Computed values

H-terminated Si(110) except at the reaction site, reaction H2O(g) → OH* + H* (dissociative adsorption) at two bonded surface atoms (bare Si and bare Si), periodic surface cell, 1.25 nm²; rev-vdW-DF2//r²SCAN+rVV10 (remark: not checked against measurements); adsorption energy before reaction, E(adsorbed) − E(separated) -0.84 eV; E(product) − E(separated reactants) -2.63 eV
H-covered Ge(100)-(2×1) at 1 ML (one H per dimer atom), reaction Ge-H* + HfCl4 → Ge-HfCl3* + HCl (ligand exchange on a hydrogen-ended surface), periodic surface cell, 1.28 nm²; RPBE//r²SCAN+rVV10 (remark: not checked against measurements); adsorption energy before reaction, E(adsorbed) − E(separated) 0.52 eV; reaction energy from separated reactants to separated products 1.51 eV; reaction energy from separated reactants to adsorbed products, before desorption 1.68 eV; desorption energy of the gas-phase product -0.17 eV
α-cristobalite SiO2(101) terminated by 4.9 non-geminal single silanol groups per nm², reaction O-Zr(NEtMe)3* + NH3 → O-Zr(NH2)(NEtMe)2* + HNEtMe (co-reactant's ligand exchange; following O-H* + Zr(NEtMe)4 → O-Zr(NEtMe)3* + HNEtMe; the grafted Zr is bonded to one O and one OH of the surface), periodic surface cell, 1.63 nm²; rev-vdW-DF2//r²SCAN+rVV10 (remark: not checked against measurements); adsorption energy before reaction, E(adsorbed) − E(separated) -0.75 eV; reaction energy from separated reactants to separated products 0.52 eV; E(separated products, best site found) − E(separated reactants) -0.06 eV; reaction energy from separated reactants to adsorbed products, before desorption -0.25 eV; desorption energy of the gas-phase product 0.77 eV
4H-SiC(000-1) with all other sites capped by H, reaction SiH3Cl(g) → SiH3* + Cl* (dissociative adsorption) at two neighbouring top atoms (bare C and bare C), periodic surface cell, 0.98 nm²; HSE06-D3(BJ)//r²SCAN+rVV10 (remark: not checked against measurements); adsorption energy before reaction, E(adsorbed) − E(separated) -0.46 eV; E(product) − E(separated reactants) -3.18 eV
bare (2×1) surface of three epitaxial Ge layers on Si(001), reaction Ge2H6(g) → GeH3* + GeH3* (dissociative adsorption; the two halves go to facing atoms of two dimer rows) at whichever two nearby dimer atoms give the lowest path (bare Ge and bare Ge), periodic surface cell, 2.36 nm²; rev-vdW-DF2//r²SCAN+rVV10 (remark: not checked against measurements); adsorption energy before reaction, E(adsorbed) − E(separated) -0.51 eV; E(product) − E(separated reactants) -1.13 eV; reaction energy at the most stable site found, from separated reactants to product -1.58 eV